Calculated properties

| compound | case | theory | remark | result |
|---|---|---|---|---|
| gaseous GeMe3(OPh) | name: trimethyl(phenoxy)germane | G0W0@ωB97X-D3(BJ)//ωB97X-D3(BJ) | - | binding energy of occupied level 13 counted down from the HOMO, degenerate levels counted once 14.7 eV; binding energy of occupied level 14 counted down from the HOMO, degenerate levels counted once 15.3 eV; binding energy of occupied level 15 counted down from the HOMO, degenerate levels counted once 15.4 eV; binding energy of occupied level 16 counted down from the HOMO, degenerate levels counted once 16.5 eV; binding energy of occupied level 17 counted down from the HOMO, degenerate levels counted once 17.5 eV; binding energy of occupied level 18 counted down from the HOMO, degenerate levels counted once 19.2 eV |
| gaseous WCl5(OtBu) | name: (tert-butoxo)pentachlorotungsten | G0W0@ωB97X-D3(BJ)//ωB97X-D3(BJ) | not checked against measurements | binding energy of occupied level 13 counted down from the HOMO, degenerate levels counted once 15.2 eV; binding energy of occupied level 14 counted down from the HOMO, degenerate levels counted once 16.5 eV; binding energy of occupied level 15 counted down from the HOMO, degenerate levels counted once 17.4 eV; binding energy of occupied level 16 counted down from the HOMO, degenerate levels counted once 20.1 eV; binding energy of occupied level 17 counted down from the HOMO, degenerate levels counted once 23.4 eV; binding energy of occupied level 18 counted down from the HOMO, degenerate levels counted once 24.4 eV |
| gaseous SiCl2I | name: dichloroiodosilyl radical | G0W0@ωB97X-D3(BJ)//ωB97X-D3(BJ) | not checked against measurements | binding energy of occupied level 13 counted down from the HOMO, degenerate levels counted once 17.4 eV; binding energy of occupied level 14 counted down from the HOMO, degenerate levels counted once 21.9 eV; binding energy of occupied level 15 counted down from the HOMO, degenerate levels counted once 25.5 eV; binding energy of occupied level 16 counted down from the HOMO, degenerate levels counted once 26.3 eV |
| gaseous VCl3(SMe) | name: trichloro(methanethiolato)vanadium | G0W0@ωB97X-D3(BJ)//ωB97X-D3(BJ) | not checked against measurements | binding energy of occupied level 13 counted down from the HOMO, degenerate levels counted once 13.7 eV; binding energy of occupied level 14 counted down from the HOMO, degenerate levels counted once 13.8 eV; binding energy of occupied level 15 counted down from the HOMO, degenerate levels counted once 15.7 eV; binding energy of occupied level 16 counted down from the HOMO, degenerate levels counted once 20.8 eV; binding energy of occupied level 17 counted down from the HOMO, degenerate levels counted once 24.8 eV; binding energy of occupied level 18 counted down from the HOMO, degenerate levels counted once 24.9 eV |
| gaseous Mo(PF3) | name: (trifluorophosphine)molybdenum | G0W0@ωB97X-D3(BJ)//ωB97X-D3(BJ) | not checked against measurements; a ground state's spin is unsure | binding energy of occupied level 13 counted down from the HOMO, degenerate levels counted once 18.3 eV; binding energy of occupied level 14 counted down from the HOMO, degenerate levels counted once 21.5 eV; binding energy of occupied level 15 counted down from the HOMO, degenerate levels counted once 37.2 eV; binding energy of occupied level 16 counted down from the HOMO, degenerate levels counted once 38.6 eV |
| gaseous Nb(NMe2)2 | name: bis(dimethylamido)niobium | G0W0@ωB97X-D3(BJ)//ωB97X-D3(BJ) | not checked against measurements | binding energy of occupied level 13 counted down from the HOMO, degenerate levels counted once 19.8 eV; binding energy of occupied level 14 counted down from the HOMO, degenerate levels counted once 22.8 eV; binding energy of occupied level 15 counted down from the HOMO, degenerate levels counted once 27.0 eV; binding energy of occupied level 16 counted down from the HOMO, degenerate levels counted once 37.5 eV; binding energy of occupied level 17 counted down from the HOMO, degenerate levels counted once 38.7 eV |
| gaseous CoCl2(PH3) | name: dichloro(phosphine)cobalt | G0W0@ωB97X-D3(BJ)//ωB97X-D3(BJ) | not checked against measurements | binding energy of occupied level 13 counted down from the HOMO, degenerate levels counted once 12.3 eV; binding energy of occupied level 14 counted down from the HOMO, degenerate levels counted once 12.7 eV; binding energy of occupied level 15 counted down from the HOMO, degenerate levels counted once 13.0 eV; binding energy of occupied level 16 counted down from the HOMO, degenerate levels counted once 13.6 eV; binding energy of occupied level 17 counted down from the HOMO, degenerate levels counted once 14.0 eV; binding energy of occupied level 18 counted down from the HOMO, degenerate levels counted once 14.3 eV |
| gaseous SePhCl | name: chloro(phenyl)selenium | G0W0@ωB97X-D3(BJ)//ωB97X-D3(BJ) | - | binding energy of occupied level 13 counted down from the HOMO, degenerate levels counted once 17.5 eV; binding energy of occupied level 14 counted down from the HOMO, degenerate levels counted once 19.4 eV |
| gaseous ZrCl2(OtBu) | name: (tert-butoxo)dichlorozirconium | G0W0@ωB97X-D3(BJ)//ωB97X-D3(BJ) | not checked against measurements | binding energy of occupied level 13 counted down from the HOMO, degenerate levels counted once 16.4 eV; binding energy of occupied level 14 counted down from the HOMO, degenerate levels counted once 18.9 eV; binding energy of occupied level 15 counted down from the HOMO, degenerate levels counted once 22.9 eV; binding energy of occupied level 16 counted down from the HOMO, degenerate levels counted once 23.9 eV; binding energy of occupied level 17 counted down from the HOMO, degenerate levels counted once 24.3 eV; binding energy of occupied level 18 counted down from the HOMO, degenerate levels counted once 25.1 eV |
| gaseous Fe(CO)3(SMe2) | name: tricarbonyl(dimethyl sulfide)iron | G0W0@ωB97X-D3(BJ)//ωB97X-D3(BJ) | not checked against measurements; a ground state's spin is unsure | binding energy of occupied level 13 counted down from the HOMO, degenerate levels counted once 15.0 eV; binding energy of occupied level 14 counted down from the HOMO, degenerate levels counted once 15.1 eV; binding energy of occupied level 15 counted down from the HOMO, degenerate levels counted once 15.1 eV; binding energy of occupied level 16 counted down from the HOMO, degenerate levels counted once 15.2 eV; binding energy of occupied level 17 counted down from the HOMO, degenerate levels counted once 15.3 eV; binding energy of occupied level 18 counted down from the HOMO, degenerate levels counted once 15.4 eV |
| gaseous IrCp(CO)(py) | name: carbonyl(cyclopentadienyl)(pyridine)iridium | G0W0@ωB97X-D3(BJ)//ωB97X-D3(BJ) | not checked against measurements | binding energy of occupied level 13 counted down from the HOMO, degenerate levels counted once 14.6 eV; binding energy of occupied level 14 counted down from the HOMO, degenerate levels counted once 14.7 eV; binding energy of occupied level 15 counted down from the HOMO, degenerate levels counted once 15.2 eV; binding energy of occupied level 16 counted down from the HOMO, degenerate levels counted once 15.4 eV; binding energy of occupied level 17 counted down from the HOMO, degenerate levels counted once 16.7 eV; binding energy of occupied level 18 counted down from the HOMO, degenerate levels counted once 16.8 eV |
| gaseous Cu(dmap) | name: (1-dimethylamino-2-propoxo)copper | G0W0@ωB97X-D3(BJ)//ωB97X-D3(BJ) | not checked against measurements | binding energy of occupied level 13 counted down from the HOMO, degenerate levels counted once 14.6 eV; binding energy of occupied level 14 counted down from the HOMO, degenerate levels counted once 15.1 eV; binding energy of occupied level 15 counted down from the HOMO, degenerate levels counted once 16.1 eV; binding energy of occupied level 16 counted down from the HOMO, degenerate levels counted once 16.7 eV; binding energy of occupied level 17 counted down from the HOMO, degenerate levels counted once 16.9 eV; binding energy of occupied level 18 counted down from the HOMO, degenerate levels counted once 18.3 eV |
| gaseous Hf(CF3)(NMe2)3 | name: tris(dimethylamido)(trifluoromethyl)hafnium | G0W0@ωB97X-D3(BJ)//ωB97X-D3(BJ) | not checked against measurements | binding energy of occupied level 13 counted down from the HOMO, degenerate levels counted once 15.7 eV; binding energy of occupied level 14 counted down from the HOMO, degenerate levels counted once 16.3 eV; binding energy of occupied level 15 counted down from the HOMO, degenerate levels counted once 17.5 eV; binding energy of occupied level 16 counted down from the HOMO, degenerate levels counted once 18.4 eV; binding energy of occupied level 17 counted down from the HOMO, degenerate levels counted once 20.1 eV; binding energy of occupied level 18 counted down from the HOMO, degenerate levels counted once 21.8 eV |
| gaseous c-C5F8 | name: octafluorocyclopentene | G0W0@ωB97X-D3(BJ)//ωB97X-D3(BJ) | not checked against measurements | binding energy of occupied level 13 counted down from the HOMO, degenerate levels counted once 20.5 eV; binding energy of occupied level 14 counted down from the HOMO, degenerate levels counted once 20.9 eV; binding energy of occupied level 15 counted down from the HOMO, degenerate levels counted once 21.4 eV; binding energy of occupied level 16 counted down from the HOMO, degenerate levels counted once 22.3 eV; binding energy of occupied level 17 counted down from the HOMO, degenerate levels counted once 22.7 eV; binding energy of occupied level 18 counted down from the HOMO, degenerate levels counted once 25.2 eV |
| gaseous Ni(CO)3(thf) | name: tricarbonyl(tetrahydrofuran)nickel | G0W0@ωB97X-D3(BJ)//ωB97X-D3(BJ) | not checked against measurements | binding energy of occupied level 13 counted down from the HOMO, degenerate levels counted once 15.7 eV; binding energy of occupied level 14 counted down from the HOMO, degenerate levels counted once 16.2 eV; binding energy of occupied level 15 counted down from the HOMO, degenerate levels counted once 17.5 eV; binding energy of occupied level 16 counted down from the HOMO, degenerate levels counted once 18.5 eV; binding energy of occupied level 17 counted down from the HOMO, degenerate levels counted once 18.8 eV; binding energy of occupied level 18 counted down from the HOMO, degenerate levels counted once 20.2 eV |
| gaseous SiCl2(OSiMe3) | name: dichloro(trimethylsiloxo)silicon | G0W0@ωB97X-D3(BJ)//ωB97X-D3(BJ) | not checked against measurements | binding energy of occupied level 13 counted down from the HOMO, degenerate levels counted once 14.5 eV; binding energy of occupied level 14 counted down from the HOMO, degenerate levels counted once 14.8 eV; binding energy of occupied level 15 counted down from the HOMO, degenerate levels counted once 14.9 eV; binding energy of occupied level 16 counted down from the HOMO, degenerate levels counted once 15.0 eV; binding energy of occupied level 17 counted down from the HOMO, degenerate levels counted once 16.2 eV; binding energy of occupied level 18 counted down from the HOMO, degenerate levels counted once 18.6 eV |
| gaseous Co(NMe2) | name: (dimethylamido)cobalt | G0W0@ωB97X-D3(BJ)//ωB97X-D3(BJ) | not checked against measurements; a ground state's spin is unsure; spin-contaminated | binding energy of occupied level 13 counted down from the HOMO, degenerate levels counted once 12.6 eV; binding energy of occupied level 14 counted down from the HOMO, degenerate levels counted once 13.3 eV; binding energy of occupied level 15 counted down from the HOMO, degenerate levels counted once 14.5 eV; binding energy of occupied level 16 counted down from the HOMO, degenerate levels counted once 14.9 eV; binding energy of occupied level 17 counted down from the HOMO, degenerate levels counted once 15.1 eV; binding energy of occupied level 18 counted down from the HOMO, degenerate levels counted once 15.4 eV |
| gaseous Nb(vinyl)Cl4 | name: tetrachloro(vinyl)niobium | G0W0@ωB97X-D3(BJ)//ωB97X-D3(BJ) | not checked against measurements | binding energy of occupied level 13 counted down from the HOMO, degenerate levels counted once 16.3 eV; binding energy of occupied level 14 counted down from the HOMO, degenerate levels counted once 19.4 eV; binding energy of occupied level 15 counted down from the HOMO, degenerate levels counted once 24.6 eV; binding energy of occupied level 16 counted down from the HOMO, degenerate levels counted once 24.7 eV; binding energy of occupied level 17 counted down from the HOMO, degenerate levels counted once 25.2 eV |
| gaseous BF2(NH3) | name: amminedifluoroboron | G0W0@ωB97X-D3(BJ)//ωB97X-D3(BJ) | not checked against measurements | binding energy of occupied level 13 counted down from the HOMO, degenerate levels counted once 36.8 eV |
| gaseous Zr(NHtBu)(OMe)3 | name: (tert-butylamido)trimethoxozirconium | G0W0@ωB97X-D3(BJ)//ωB97X-D3(BJ) | not checked against measurements | binding energy of occupied level 13 counted down from the HOMO, degenerate levels counted once 15.2 eV; binding energy of occupied level 14 counted down from the HOMO, degenerate levels counted once 15.4 eV; binding energy of occupied level 15 counted down from the HOMO, degenerate levels counted once 15.8 eV; binding energy of occupied level 16 counted down from the HOMO, degenerate levels counted once 18.0 eV; binding energy of occupied level 17 counted down from the HOMO, degenerate levels counted once 21.6 eV; binding energy of occupied level 18 counted down from the HOMO, degenerate levels counted once 22.2 eV |
| gaseous IrF(CO)2 | name: dicarbonylfluoroiridium | G0W0@ωB97X-D3(BJ)//ωB97X-D3(BJ) | not checked against measurements | binding energy of occupied level 13 counted down from the HOMO, degenerate levels counted once 19.9 eV; binding energy of occupied level 14 counted down from the HOMO, degenerate levels counted once 20.7 eV; binding energy of occupied level 15 counted down from the HOMO, degenerate levels counted once 35.1 eV; binding energy of occupied level 16 counted down from the HOMO, degenerate levels counted once 35.5 eV |
| gaseous Sc(allyl)3 | name: tris(allyl)scandium | G0W0@ωB97X-D3(BJ)//ωB97X-D3(BJ) | not checked against measurements | binding energy of occupied level 13 counted down from the HOMO, degenerate levels counted once 37.5 eV |
| gaseous SiMe2(SMe) | name: (methanethiolato)dimethylsilicon | G0W0@ωB97X-D3(BJ)//ωB97X-D3(BJ) | not checked against measurements | binding energy of occupied level 13 counted down from the HOMO, degenerate levels counted once 20.4 eV; binding energy of occupied level 14 counted down from the HOMO, degenerate levels counted once 22.3 eV; binding energy of occupied level 15 counted down from the HOMO, degenerate levels counted once 22.8 eV; binding energy of occupied level 16 counted down from the HOMO, degenerate levels counted once 24.1 eV |
| gaseous SiEt(NMe2)3 | name: tris(dimethylamino)(ethyl)silane | G0W0@ωB97X-D3(BJ)//ωB97X-D3(BJ) | - | binding energy of occupied level 13 counted down from the HOMO, degenerate levels counted once 14.7 eV; binding energy of occupied level 14 counted down from the HOMO, degenerate levels counted once 14.9 eV; binding energy of occupied level 15 counted down from the HOMO, degenerate levels counted once 15.3 eV; binding energy of occupied level 16 counted down from the HOMO, degenerate levels counted once 15.6 eV; binding energy of occupied level 17 counted down from the HOMO, degenerate levels counted once 16.0 eV; binding energy of occupied level 18 counted down from the HOMO, degenerate levels counted once 17.1 eV |